{"formula": "diamond cubic tin", "xc": "vdW-DF2", "remark": "the same as without the splitting, since it has no polar mode", "top Γ-point phonon frequency ν_max with the long-range dipole-dipole (LO-TO) correction [1/cm]": 153, "measured": "zone-centre LO phonon = 6 THz (α, 90 K, inelastic neutron scattering)"}